Simulation summary

With SevenNet-0 (machine-learned potential), we obtain for rhombohedral NaLiNb2O6 in R3 an atomic volume of 12.0 A^3/atom.

Calculations on rhombohedral Cd2SnGeO6 in R3 (+0.5% (0001) biaxial strain) with PBE+D3+SOC yield a CBM effective mass of 0.13 m0.

With MACE-MPA-0 (machine-learned potential), we obtain for TaRuCN in Pmm2 (at 4 GPa) an atomic volume of 10.3 A^3/atom.

With PET-OMat-S (machine-learned potential), we obtain for monoclinic FeCo4 in C2/m (+3% uniaxial strain parallel to [100]) an E_strain of 8.020 meV/atom and a uniaxial stress (tension positive) of 7.382 GPa.

With PBE, we obtain for tetragonal CdZnO2 in P-4m2 a density of 6.047 g/cc, a mean nearest-neighbour (NN) spacing of 2.063 Å, a unit cell dimension a of 3.412 Å, a unit cell dimension c of 4.948 Å and a mean bond length between the Cd site and its 4 nearest neighbours of 2.209 Å.

With WC, we obtain for trigonal CsKHfF6 in P3m1 a VRH shear modulus G of 10.53 GPa, a VRH Young's modulus of 28.05 GPa, an elastic tensor component C11 of 46.78 GPa, an elastic tensor component C12 of 23.36 GPa and an elastic tensor component C13 of 18.63 GPa.

Calculations on rhombohedral MgHgTe2 in R3m with r2SCAN (remark: without LO-TO splitting) yield a top zone-centre optical mode of 243 cm-1.

With PBEsol, we obtain for D03 Fe3Ga a magnetic moment of 1.54 μB per atom.

With PBEsol+D3(BJ), we obtain for orthorhombic CaCdS2O8 in Amm2 a calculated electronic band gap of 3.52 eV.

Calculations on cubic SnSi3Ge4 in P-43m (+1% (001) biaxial strain) with PBE (remark: doubtful: the gap is so narrow that the bands may be crossed or inverted) yield a calculated electronic band gap of 0.14 eV.

With GW (G₀W₀@PBE), we obtain for LiAgTaNbO6 in C2 a calculated electronic band gap of 4.05 eV.

Calculations on orthorhombic HfZr2TiN4 in Pmm2 (+1.5% (001) biaxial strain) with r2SCAN yield an atomic volume of 11.6 A^3/atom.

With AM05, we obtain for Pb2ZrTiO6 in P4mm (remark: doubtful) a CBM effective mass of 0.83 m0.

With PBE, we obtain for hexagonal ReFeAs in P-62m (pressure: 2.5 GPa) an electronic density of states near the Fermi level (within about 0.2 eV) of 0.690 states/eV per atom, a spin polarisation in the vicinity of the Fermi level of 25.36 % and a maximum local spin moment of 0.354 μB.

With PBE, we obtain for tetragonal NiCuAl in I4mm (-1% (100) biaxial strain) an atomic volume of 12.2 A^3/atom.

With r2SCAN, we obtain for Ni2Te2O9 in Fdd2 a magnetic moment of 0.15 μB per atom.